Calculated properties

compound; space group; case; theory; remark; result
a free-standing (011) film of 8 cation layers cut from monoclinic (P21/c) HfO2; -; at -1.5% biaxial strain, bare; LDA on r2SCAN+rVV10 geometries; not checked against measurements; "specific surface energy (mean of both faces, relative to the equally strained crystal) 1.92 J/m^2; energy above the unstrained bulk P21/c phase 542.0 meV per cation; parent-crystal energy at the film's strain, referenced to the bulk monoclinic P21/c phase at zero strain 1.2 meV per cation; absolute value of the vacuum-level discontinuity across the film 0.00 eV"
an O vacancy near the interface of amorphous HfO2 on amorphous InGaZn4O7; -; 0.6 Å into the amorphous InGaZn4O7 from interface 1, at a site bonded to 1 Ga + 1 Hf + 1 Zn; HISS; "one site in one model; a nearby site is lower; a lower state of another sort isn't counted; includes a wider rearrangement of the stack; not converged with the cell's size; a lower structure may be missing; the same calculation in HSE06 missed its lab check"; effective correlation energy U_eff at charge state +1 -1.02 eV
H_i point defect near the interface of a-Al2O3 on a-InGaZn4O7; -; depth of 4.5 Å in amorphous Al2O3 from interface 1, 1 O neighbor(s) in charge state +1, 2 Al neighbor(s) in charge state -1; TASK; "one site in one model; one charge is only metastable; the same calculation in HSE06 missed its lab check"; "E(+1/0) − EV, with EV of amorphous InGaZn4O7 4.94 eV; E(+1/-1) − EV, with EV of amorphous InGaZn4O7 2.89 eV"
amorphous indium gallium oxide with an atomic In:Ga ratio of 1:1; -; "O atom (bonded to 1 In and 2 Ga; to 2 In and 2 Ga without the defect; 3.35 Å from the defect) at an O vacancy holding two H (charge +2; as one H on metal and a hydroxyl; the missing O was bonded to 2 In and 1 Ga; nearest metals Ga at 1.9 Å, In at 2.3 Å, In at 2.3 Å, Ga at 3.6 Å and In at 3.7 Å)"; HSE06 on r2SCAN geometries; "such values missed their lab check; a learned potential made the glass"; nuclear quadrupole coupling constant C_Q of ¹⁷O 4.74 MHz
cubic NiSi2; #225; Si lattice sites left vacant at random, c = 2.9/100 per lattice site, or 4% relative to Si sites only; PBEsol; -; "typical dNN(Ni–Ni) 3.73 Å; typical separation of Ni from its nearest Si neighbour 2.30 Å; typical dNN(Si–Si) 2.66 Å"
gaseous BCl2(NH2); -; name: aminodichloroborane; r2SCAN-D4//ωB97X-D3(BJ); "not checked against measurements; the ion is at best metastable; a dipole-bound anion wouldn't show in this basis"; adiabatic electron affinity Eea -0.49 eV
the reaction CH3C(C)NCCH* → CH3C(C)NC* + CH* on Co/Si-terminated CoSi(100); -; -; rev-vdW-DF2; -; "C···C distance in the TS, breaking bond 1.98 Å; TS imaginary mode frequency with a frozen slab (absolute value) 457 cm^-1; Bader charge on the adsorbate in the transition state (net) -2.82 e; ZPVE correction to the forward barrier height -0.07 eV"
dissociation of adsorbed Si2H6 into 2 adsorbed SiH3 on Ru(0001) at a Si precoverage of 11.8 nm⁻²; -; surface cell area 1.02 nm²; harmonic transition-state theory on optB88-vdW//rev-vdW-DF2; "the same calculation in rev-vdW-DF2 missed its lab check on clean surfaces' barriers; the surface itself rearranges; the layer rearranges into a lower form than its reference; the layer has a lower arrangement that the search missed; a lower path, on which other bonds change too, may exist"; log10 kb (s⁻¹ per site, unit coverages) at 300 °C -9.1
reaction 3 Ir(Me-amd)(CO)2(g) + 5/2 Si2H6(g) → Ir3Si5(s) + 3 CH3CHNCH3(g) + 3 HCN(g) + 6 CO(g) + 9 H2(g); -; Me-amd: N,N'-dimethylacetamidinate; optB88-vdW//rev-vdW-DF2; this method missed its lab check, putting depositions too far uphill; "ZPE-uncorrected reaction energy (electronic energies only) 3.59 eV; reaction free energy at 200 °C with each gas at 1 bar -6.96 eV; reaction free energy at 300 °C with each gas at 1 bar -8.87 eV; reaction free energy at 400 °C with each gas at 1 bar -10.78 eV"
amorphous In-Ga-Zn oxide (In:Ga:Zn = 10:1:1); -; In atom (bonded to 4 O at 2.01 to 2.15 Å), defect-free, quenched sample 3; r2SCAN; "such values missed their lab check, which had only other elements; a learned potential made the glass; the sign means little, as η is near 1"; "C_Q(¹¹⁵In) 294 MHz; asymmetry parameter η of the electric field gradient tensor 0.98"
HF2⁻-mediated Si–N bond breaking in the Si(NH2)2F-NHSiH3 cluster model of silicon nitride in water; -; 1 further explicit water, etchant at 1 mol/L, an alternative to the lowest path found, associative path; ωB97M-V/C-PCM//B3LYP-D4; "this method missed its lab check; with so few waters the separated reactants lie too high, so the etchant seems too reactive; ωB97M-V's Si-N barriers are far below those from measured etch rates"; overall free-energy barrier ΔG‡ (25 °C, largest climb from the reactants or any earlier minimum) 45.8 kJ mol⁻¹
(0001) surface of β-Si3N4 bearing 6.0 NH2 and 6.0 NH per square nanometer; -; band of the antisymmetric N-H stretch of weakly hydrogen-bonded NH2 bonded to Si (one mode per cell) at the reacting site after the step N-H* + HfCp(NMe2)3 → N-Hf(C5H5)(NMe2)2* + HNMe2, cell area 1.5 nm²; PBEsol; "not checked against measurements; the product may have lower forms"; surface-normal component of the infrared intensity per cell 13 km/mol
Au⁺ production in the gas phase through e⁻ + AuBr → Au⁺ + Br + 2e⁻; -; -; PBE0-D3(BJ)//ωB97X-D3(BJ); not checked against measurements; thermochemical threshold at 0 K 11.88 eV
single Mo adatom on Mo(110) with the in-plane lattice expanded by 3% in both directions; -; -; transition-state theory on PBEsol with r2SCAN+rVV10's prefactor; not checked against measurements; "single-path hopping rate in the most favorable direction at 25 °C 76 s⁻¹; single-path hopping rate in the most favorable direction at 100 °C 9200 s⁻¹; single-path hopping rate in the most favorable direction at 250 °C 2.2e+06 s⁻¹; single-path hopping rate in the most favorable direction at 400 °C 4.6e+07 s⁻¹"
3C-SiC; -; Cr_C; HSE06; -; "nearest-neighbor Cr-Si distance (charge state 0) 2.16 Å; off-center displacement of Cr (charge state 0) 1.16 Å"
reaction RhF6(g) + Al(CH3)3(g) + 3 H2(g) → RhAl(s) + 3 CH3(g) + 6 HF(g); -; -; optB88-vdW//rev-vdW-DF2; this method missed its lab check, putting depositions too far uphill; "ZPE-uncorrected reaction energy (electronic energies only) -3.68 eV; reaction free energy at 200 °C with each gas at 1 bar -6.33 eV; reaction free energy at 300 °C with each gas at 1 bar -6.91 eV; reaction free energy at 400 °C with each gas at 1 bar -7.48 eV"